cubic CoNiScZn [F-43m, no. 216] by r2SCAN → distance between the nearest cobalt and zinc atoms 2.59 angstrom, distance between the nearest nickel and zinc atoms 2.59 angstrom, distance between the nearest scandium and cobalt atoms 2.59 angstrom
tetragonal La2NiRh4Sb3 [P-4m2, no. 115] by r2SCAN → distance between the nearest nickel and rhodium atoms 2.56 angstrom, distance between the nearest rhodium and antimony atoms 2.56 angstrom, distance between the nearest lanthanum and rhodium atoms 3.34 angstrom
monoclinic Ag5F12Ni2 [C2/m, no. 12] by r2SCAN+U → distance between the nearest nickel and fluorine atoms 1.98 angstrom, distance between the nearest silver and fluorine atoms 2.13 angstrom
hexagonal B2Bi2Rh6Sn3 [P-62m, no. 189] by r2SCAN → distance between the nearest rhodium and boron atoms 2.17 angstrom, distance between the nearest tin and boron atoms 2.69 angstrom, distance between the nearest rhodium and bismuth atoms 2.93 angstrom
tetragonal FeHf4P [P4/mcc, no. 124] by r2SCAN → minimum Fe–Fe interatomic distance 2.64 angstrom, minimum P–P interatomic distance 2.64 angstrom, distance between the nearest hafnium and iron atoms 2.72 angstrom
triclinic Br4Pd4Te3 [P-1, no. 2] by r2SCAN+rVV10 → distance between the nearest palladium and bromine atoms 2.52 angstrom, distance between the nearest palladium and tellurium atoms 2.53 angstrom
trigonal Ga2LaPd2Sc [P-3m1, no. 164] by r2SCAN → distance between the nearest palladium and gallium atoms 2.57 angstrom, distance between the nearest scandium and gallium atoms 2.92 angstrom, distance between the nearest lanthanum and palladium atoms 3.33 angstrom
orthorhombic Ag2CaPd [Cmcm, no. 63] by r2SCAN → distance between the nearest palladium and silver atoms 2.72 angstrom, distance between the nearest calcium and palladium atoms 2.87 angstrom
rhombohedral AsHg [R-3m, no. 166] by r2SCAN+rVV10 → minimum As–As interatomic distance 2.47 angstrom, minimum Hg–Hg interatomic distance 3.35 angstrom
monoclinic LiNaPaS3 [P21/m, no. 11] by r2SCAN → distance between the nearest lithium and sulfur atoms 2.53 angstrom, distance between the nearest protactinium and sulfur atoms 2.62 angstrom, distance between the nearest sodium and sulfur atoms 2.83 angstrom
TaNbAuZn [Cmm2] by r2SCAN → distance between the nearest gold and zinc atoms 2.72 angstrom, distance between the nearest tantalum and zinc atoms 2.77 angstrom, minimum Nb–Nb interatomic distance 2.81 angstrom
trigonal GaMo2O8Rb [P-3m1, no. 164] by r2SCAN → distance between the nearest molybdenum and oxygen atoms 1.72 angstrom, distance between the nearest gallium and oxygen atoms 1.95 angstrom, distance between the nearest rubidium and oxygen atoms 3.02 angstrom
orthorhombic CoNbP2 [Pnma, no. 62] by r2SCAN → distance between the nearest cobalt and phosphorus atoms 2.20 angstrom, distance between the nearest niobium and phosphorus atoms 2.52 angstrom
hexagonal AgAl3Sn2Y3 [P-62m, no. 189] by r2SCAN → distance between the nearest silver and aluminum atoms 2.75 angstrom, distance between the nearest aluminum and tin atoms 2.90 angstrom, distance between the nearest yttrium and silver atoms 2.93 angstrom
monoclinic F4KLiPb [P21/m, no. 11] by r2SCAN → distance between the nearest lithium and fluorine atoms 1.80 angstrom, distance between the nearest lead and fluorine atoms 2.41 angstrom, distance between the nearest potassium and fluorine atoms 2.63 angstrom
rhombohedral MgNi14Y3 [R3m, no. 160] by r2SCAN → minimum Ni–Ni interatomic distance 2.40 angstrom, distance between the nearest magnesium and nickel atoms 2.76 angstrom, distance between the nearest yttrium and nickel atoms 2.81 angstrom
monoclinic CuF8K2Rb [P2/m, no. 10] by r2SCAN → distance between the nearest copper and fluorine atoms 1.78 angstrom, minimum F–F interatomic distance 1.94 angstrom, distance between the nearest potassium and fluorine atoms 2.58 angstrom, distance between the nearest rubidium and fluorine atoms 2.88 angstrom
Nb12AuGa3 [Pmmm] by r2SCAN → minimum Nb–Nb interatomic distance 2.53 angstrom, distance between the nearest niobium and gallium atoms 2.87 angstrom, distance between the nearest niobium and gold atoms 2.88 angstrom
C8H5Cl2NO2S4 [P-1] by r2SCAN+rVV10 → distance between the nearest carbon and hydrogen atoms 1.09 angstrom, distance between the nearest carbon and oxygen atoms 1.22 angstrom, minimum C–C interatomic distance 1.36 angstrom, distance between the nearest carbon and nitrogen atoms 1.40 angstrom, distance between the nearest carbon and chlorine atoms 1.70 angstrom, distance between the nearest carbon and sulfur atoms 1.72 angstrom
monoclinic Al2Fe3Nb [C2/m, no. 12] by r2SCAN → distance between the nearest iron and aluminum atoms 2.49 angstrom, distance between the nearest niobium and iron atoms 2.56 angstrom
orthorhombic IrScY [Pnma, no. 62] by r2SCAN → distance between the nearest scandium and iridium atoms 2.67 angstrom, distance between the nearest yttrium and iridium atoms 2.94 angstrom
trigonal Ge2LaMgZn2 [P-3m1, no. 164] by r2SCAN → distance between the nearest zinc and germanium atoms 2.56 angstrom, distance between the nearest magnesium and zinc atoms 2.84 angstrom, distance between the nearest lanthanum and germanium atoms 3.21 angstrom
triclinic C11H17FN8O3 [P-1, no. 2] by r2SCAN+rVV10 → distance between the nearest hydrogen and nitrogen atoms 1.01 angstrom, distance between the nearest carbon and hydrogen atoms 1.08 angstrom, distance between the nearest carbon and oxygen atoms 1.24 angstrom, distance between the nearest carbon and nitrogen atoms 1.32 angstrom, minimum C–C interatomic distance 1.35 angstrom, distance between the nearest carbon and fluorine atoms 1.35 angstrom
orthorhombic H6K4Ra [Cmcm, no. 63] by r2SCAN → distance between the nearest potassium and hydrogen atoms 2.60 angstrom, distance between the nearest radium and hydrogen atoms 2.70 angstrom
orthorhombic AuBa2PaTe5 [Cmc21, no. 36] by r2SCAN+rVV10 → distance between the nearest gold and tellurium atoms 2.75 angstrom, distance between the nearest protactinium and tellurium atoms 2.93 angstrom, distance between the nearest barium and tellurium atoms 3.35 angstrom
orthorhombic CuNi2Pt2 [Immm, no. 71] by r2SCAN → minimum Ni–Ni interatomic distance 2.54 angstrom, distance between the nearest nickel and platinum atoms 2.54 angstrom, distance between the nearest platinum and copper atoms 2.63 angstrom
Tl2HfBr5Cl [I4mm] by r2SCAN+rVV10 → distance between the nearest hafnium and chlorine atoms 2.42 angstrom, distance between the nearest hafnium and bromine atoms 2.59 angstrom, distance between the nearest thallium and bromine atoms 3.61 angstrom
orthorhombic CrNi3Rh4 [Pmma, no. 51] by r2SCAN → distance between the nearest nickel and rhodium atoms 2.53 angstrom, distance between the nearest chromium and rhodium atoms 2.59 angstrom
HfNiCuAl [P-3m1] by r2SCAN → distance between the nearest copper and aluminum atoms 2.47 angstrom, distance between the nearest nickel and aluminum atoms 2.47 angstrom, distance between the nearest hafnium and nickel atoms 2.59 angstrom
orthorhombic Br2F2Nb [Immm, no. 71] by r2SCAN+rVV10 → distance between the nearest niobium and fluorine atoms 1.88 angstrom, distance between the nearest niobium and bromine atoms 2.56 angstrom
triclinic C7H15NO10Zn [P-1, no. 2] by r2SCAN+rVV10 → distance between the nearest hydrogen and oxygen atoms 0.98 angstrom, distance between the nearest hydrogen and carbon atoms 1.08 angstrom, distance between the nearest carbon and oxygen atoms 1.25 angstrom, distance between the nearest nitrogen and carbon atoms 1.33 angstrom, minimum C–C interatomic distance 1.38 angstrom, distance between the nearest zinc and oxygen atoms 2.03 angstrom
hexagonal Cu4Sc3Sn2 [P-62m, no. 189] by r2SCAN → minimum Cu–Cu interatomic distance 2.55 angstrom, distance between the nearest scandium and copper atoms 2.63 angstrom, distance between the nearest copper and tin atoms 2.68 angstrom